Computed values

compound	symmetry	system	theory	remark	formation energy [eV]
In3Ga4As7	R3	neutral As vacancy defect (site 1 of 3), 28-site supercell, all Δμ = 0 relative to the elemental phases	hybrid DFT (HSE06)	doubtful: it includes the strain energy of another functional's geometry	3.22
ScRhCuSi2	I-4m2	neutral Cu-on-Rh antisite, 25-atom cell, from the pure elements	SevenNet-0 (machine-learned potential)	-	1.30
TaFePt2	I4/mmm	neutral Ta-on-Pt antisite, 36-site supercell, all Δμ = 0 relative to the elemental phases	r2SCAN+rVV10	-	2.06
Sr2FeNiO6	Fm-3m	neutral Ni vacancy defect, 40-site supercell, all Δμ = 0 relative to the elemental phases	DFT (r2SCAN)	-	5.64